formula, symmetry, functional, imaginary dielectric function ε_2 (interband only) at 0.5 eV, imaginary dielectric function ε_2 (interband only) at 0.75 eV, imaginary dielectric function ε_2 (interband only) at 1 eV, imaginary dielectric function ε_2 (interband only) at 1.25 eV, imaginary dielectric function ε_2 (interband only) at 1.5 eV, imaginary dielectric function ε_2 (interband only) at 2 eV
Sc4Ni3Si, "Pmm2, #25", r2SCAN meta-GGA, 44, 46, 36, 33, 23, 18
PdPt2Au9, "P4/mmm, #123", r2SCAN meta-GGA, 7.1, 8.2, 18, 22, 21, 13